Computed values

According to HSE06, InSnCrF₆ (space group P3, #143) has a calculated band gap Eg of 3.52 eV.
According to WC, MgHg₂TeSSe (space group P2₁, #4) has a calculated band gap Eg of 0.53 eV.
At the HSE06 level, AgGaGeO4 (space group I-4) shows a calculated band gap Eg of 2.91 eV.
At the optB88-vdW level, CaSnBr₄ (space group C2/m, #12) shows a calculated band gap Eg of 2.52 eV.